Na2LiAlF6 (Fm-3m) was studied in GGA-PBE, where its ρ equals 2.893 g/cc, its mean nearest-neighbour distance equals 2.014 Å, its unit-cell parameter a equals 7.635 Å and its mean bond length at the Na site for 12-fold coordination equals 2.701 Å.

Ca$_3$CdCl$_{12}$Rb$_4$ (Im$\bar{3}$m) was studied in LDA, where its ρ equals 2.973 g/cc, its mean nearest-neighbour distance equals 2.796 Å, its unit-cell parameter a equals 10.38 Å, its mean bond length at the Ca site for 6-fold coordination equals 2.606 Å and its mean bond length at the Cd site for 6-fold coordination equals 2.557 Å.

CaSc$_2$Se$_2$Te$_2$ (P2/m) was studied in GGA-PBEsol, where its ρ equals 4.686 g/cc, its mean nearest-neighbour distance equals 2.748 Å, its unit-cell parameter a equals 6.777 Å, its b lattice parameter equals 4.042 Å, its lattice constant c equals 7.171 Å and its ∠(a, c) of the conventional cell equals 101.6 deg.

Te3Se (Im-3m) was studied in GGA-PBEsol, where its ρ equals 6.652 g/cc, its mean nearest-neighbour distance equals 3.066 Å, its mean bond length at the Te site for 6-fold coordination equals 3.066 Å and its mean bond length at the Se site for 6-fold coordination equals 3.066 Å.